Task: estimate the r²SCAN result for PdMgCa [Pnma].
Answer: net spin moment 0.00 μB/atom

Task: estimate the r2SCAN+rVV10, averaged at 300 K result for TlScF6 [R-3].
Answer: mean hole effective mass mh* 8.63 mₑ